formula	space group	case	theory	result
cubic Sr2CuFeO6	Fm-3m	-	r²SCAN	magnetic moment per atom 0.00 μB per atom
Ba5Ta4O15	P-3m1	(0001) surface	LDA	specific surface energy 0.82 J/m2
trigonal Bi3Te2Se	P-3m1	-	r2SCAN+rVV10	mean atomic volume 33.5 Å³ per atom
tetragonal Mg2Rh5SiB2	P4/mbm	-	r²SCAN	K0 219 GPa